{"compound": "Li7SbO6", "space_group": "R3", "method": "DFT (r2SCAN)", "rate of change of the band gap with pressure [meV/GPa]": 73.0, "calculated slope of E_g versus the natural logarithm of volume [eV]": -7.18, "calculated volume deformation potential of the minimum direct band gap [eV]": -6.44, "incompressibility K [GPa]": 98.4}
{"compound": "Sr2Ag6GaAl", "space_group": "C2/m", "method": "DFT (r2SCAN)", "imaginary part of the interband dielectric function at 0.5 eV": 89, "imaginary part of the interband dielectric function at 0.75 eV": 71, "imaginary part of the interband dielectric function at 1 eV": 38, "imaginary part of the interband dielectric function at 1.25 eV": 25, "imaginary part of the interband dielectric function at 1.5 eV": 18, "imaginary part of the interband dielectric function at 2 eV": 12}